r²SCAN+U gives triclinic Mn4Li5O10 (P1) a formation energy of -2.11 eV/atom.
PBE+U predicts that monoclinic CrAlNaF6 (Pc) has a formation energy of -3.32 eV/atom.
r²SCAN+rVV10 predicts that SrBiO2I (C2/m) has a formation energy of -2.04 eV/atom.
r²SCAN gives rhombohedral GaFeLa2O6 (R-3) a formation energy of -2.86 eV/atom.
r²SCAN+rVV10 predicts that monoclinic TcAgCl6 (C2/c) has a formation energy of -0.86 eV/atom.
r²SCAN+U gives monoclinic CrHF2 (C2/c) a formation energy of -1.93 eV/atom.
r²SCAN gives SrGeOS2 (P212121) a formation energy of -1.66 eV/atom.
r²SCAN+rVV10 predicts that CsMnFeSe3 (C2221) has a formation energy of -0.91 eV/atom.
r²SCAN gives monoclinic MnKS2 (C2/c) a formation energy of -1.14 eV/atom.
r²SCANh gives tetragonal MnO2 (I4_1/amd) a formation energy of -1.82 eV/atom. Experiment gives MnO2 (phase not stated) a formation enthalpy of -520 kJ/mol, or -1.796 eV/atom (298 K).
r²SCAN predicts that triclinic Fe3Li3Sb2O12 (P1) has a formation energy of -1.70 eV/atom.
r²SCAN gives orthorhombic CrFeCoO4 (Imma) a formation energy of -1.84 eV/atom.